crystal & space group & functional & remark & formation energy referenced to the Pmma phases of H$_{2}$HgNCl and H$_{2}$HgNBr [meV/atom] \\
\hline
Br1 Cl1 H4 Hg2 N2 & #25 & DFT (LDA) & doubtful: it includes the strain energy of another functional's geometry & 3.475 \\